Computed values

Compound  Space group  Functional  Calculated bandgap [eV]
monoclinic Co2MgCa2  No. 12  optB88-vdW  0.0